DFT results

Q: What does RPA@r2SCAN give for BeCuS$_{2}$ (P$\bar{4}$m2) (remark: doubtful: the cell and its end members may not have kept one structure)?
A: The energy of mixing from BeS and CuS in the F-43m structure is 59.88 meV/atom.